DFT results

According to r2SCAN, rhombohedral RhMn₃Te₈ (space group R3̄m) has a density of states within about 0.4 eV of the Fermi energy of 0.395 states/eV per atom, a spin polarization near the Fermi level of 40.71 % and a maximum spin magnetic moment on a single atom of 3.616 μB.

At the HSE06 level, the neutral point defect Hg_Cd in rhombohedral ordered Cd₀.₅Hg₀.₅Se₀.₅Te₀.₅ (space group R3m) (28-atom supercell) shows a calculated gap between the highest occupied and lowest unoccupied levels of 0.071 eV.

At the r2SCAN level, BaSrLa2V2O8 (space group Amm2) shows a formation energy from the elements of -3.17 eV per atom.

According to PBEsol, tetragonal Pt₅Zn₄Ga (space group P4/mmm) has a formation energy from the elements of -0.57 eV per atom.

At the HSE06 level, a (0001)-oriented film of AcAt₃ (t ≈ 12 Å, outermost At atoms replaced with Cl) shows a CBM depth below vacuum of 2.51 eV.

According to r2SCAN, Al substituting for Fe in GdFe2 (space group Fd-3m) (1 in 16) (remark: doubtful) has a net spin magnetic moment per cell of 86.18 μB.

According to r2SCAN, the point defect As_P (site 4 of 4) in triclinic Zr₇P₄ (space group P1̄) (substitution level 1/16) has a substitution energy of 0.44 eV.

According to r²SCAN+SOC, the point defect Ga_Ge (site 2 of 2) in orthorhombic Mo₁₂PtGe₃ (space group Pmmm) (substitution level 1/6) has a density of states within about 0.4 eV of the Fermi energy of 0.509 states/eV per atom.

According to PBEsol, a two-dimensional crystal of Sn₃Se₃S has a lattice constant a of 3.842 Å, a unit-cell parameter b of 10.87 Å and a distance between the outermost atomic planes of 7.222 Å.

At the r²SCAN+rVV10 level, a (100) slab of tetragonal SrInAlTe₄ (space group P4/nbm) (d_slab = 12.4 Å) shows a calculated minimum direct energy gap of 1.681 eV.

At the vdW-DF2 level, a (001) film of TiTaSn (about 7 Å thick, with Sb for the outermost Sn) shows a workfunction of 4.10 eV.

At the PBEsol level, tetragonal Ba₂Sr₂Cu (space group P4/mmm) shows a density of states within about 0.4 eV of the Fermi energy of 1.111 states/eV per atom, a G_Hill of 8.43 GPa, a Young's modulus (Voigt–Reuss–Hill average) of 21.44 GPa, a single-crystal elastic constant C11 of 26.08 GPa, a single-crystal elastic constant C12 of 12.17 GPa and a single-crystal elastic constant C13 of 9.08 GPa.

At the r2SCAN level, a neutral Zr vacancy in ZrMnPt2 (space group I4/mmm) (32-atom cell) shows a density of states within about 0.4 eV of the Fermi energy of 0.491 states/eV per atom, a spin polarization near the Fermi level of -28.66 %, a net spin magnetic moment per cell of 33.87 μB and a maximum spin magnetic moment on a single atom of 4.243 μB.

According to HSE06, a (101̄0) slab of hexagonal Hf₂Mn₃Ga (space group P6₃/mmc) (d_slab = 12.7 Å) has a calculated E_g of 0.00 eV.

According to r2SCAN, a (010) slab of monoclinic Sn₅Se₅S (space group C2/m) (d_slab = 8.7 Å) has a calculated E_g of 0.00 eV.

Experimentally, CdTe (F-43m) has an electron affinity of 4.28 eV (p-type). According to HSE06, a (100) slab of orthorhombic cadmium telluride (CdTe) (space group Pmmn) (d_slab = 11.5 Å) has a CBM depth below vacuum of 3.79 eV.